* FeRe2O8 in P-3m1: DFT-r2SCAN (remark: the magnetic order is undecided) magnetic moment 0.4 μB per atom
* double perovskite CeNaCs2Cl6: r²SCAN+rVV10 (remark: the magnetic order is undecided) magnetic moment 0.1 μB per atom
* NaReO4 in I41/a: r²SCAN+rVV10 volume 13 Å³ per atom
* MoNBr2 in Ama2, No. 40: DFT-PBEsol width W of the frontier d bands 5.14 eV, strongest hopping in the frontier d bands 0.642 eV, spread of the frontier d orbitals' levels 4.01 eV